DFT results

revTPSS gives RbPbI2Br (Pmmm) (at 6 GPa) an average volume per atom of 35.5 Å^3/atom. MACE-MPA-0 (machine-learned potential) gives Ga<sub>4</sub>Al<sub>3</sub>As<sub>7</sub> (Cm) (Cm order with 48% unlike pairs) an average volume per atom of 23.5 Å^3/atom. MACE-MPA-0 (machine-learned potential) gives BaSrRhO<sub>4</sub> (I4mm) an E<sub>f</sub> of -2.05 eV atom⁻¹. PBE+D3(BJ) gives ordered W<sub>0.5</sub>Mo<sub>0.5</sub>SSe (Cm) (+1.5% biaxial strain in the (100) plane, other dimensions held) an orientationally averaged effective hole mass (harmonic average) of 0.716 m_0, an E<sub>strained</sub> − E<sub>unstrained</sub> of 6.357 meV/atom and an average in-plane stress (tensile positive) of 3.715 GPa. r²SCAN predicts that a sheet of ZrSn3S8 (-1.5% uniaxial strain in its plane, at right angles to a shortest lattice vector) has a CBM depth below vacuum of 5.82 eV. LDA gives ordered Ta<sub>0.5</sub>Nb<sub>0.5</sub>N (Cm) (+2.4% uniaxial strain along [001]) a unit-cell parameter a of 10.32 angstrom, a unit-cell parameter b of 5.732 angstrom, a c of 5.289 angstrom, a crystallographic density D<sub>x</sub> of 11.19 g/cm³, an average nearest-neighbor distance of 2.077 angstrom and a shortest bond length from Nb to its first coordination sphere of 2.038 angstrom. revPBE gives ordered GeS<sub>0.5</sub>Se<sub>0.5</sub> (R-3m) an average volume per atom of 22.6 Å^3/atom. r²SCAN predicts that Cs<sub>2</sub>TlFeF<sub>6</sub> (Fm-3m) has a net magnetization of 0.00 μB/atom.